Computed values

Calculations on Si at the Σ13 (320)[001] symmetric tilt grain boundary in fcc Cu (substituting for Cu 2.5 Å from the boundary plane, one solute atom per 0.69 nm²) with r²SCAN (remark: this method missed its lab check) yield a segregation energy from a substitutional site in bulk Cu (negative if bound) of -0.06 eV.